Simulation summary

HISS run on tetragonal Y3Pd2 [P4/mbm], (100) slab, 11.5-Å-thick slab finished: work function = 3.25 eV
r2SCAN meta-GGA run on monoclinic Sc6S5 [C2/m], (110) slab, 10.3-Å-thick slab finished: work function = 2.91 eV